Computed values

Compound  System  Method  Remark  Coverage-induced change in adsorption energy from the clean surface (positive if weaker) [eV]
Ru(C6H6)(chd) adsorbed on Ru(10-15) precovered with 5.9 CO per nm²  1.69 nm² cell, chd: 1,3-cyclohexadiene  r²SCAN+rVV10//rev-vdW-DF2  the same calculation in rev-vdW-DF2 missed its lab check on clean surfaces; an adsorbate's ring lies on the surface, and has nearly left its metal; an adsorbed state may be short-lived  0.08